Computed values

PET-OMat-S (machine-learned potential) predicts that CrFeCoSn (space group F-43m) has an E_f of 0.16 eV atom⁻¹.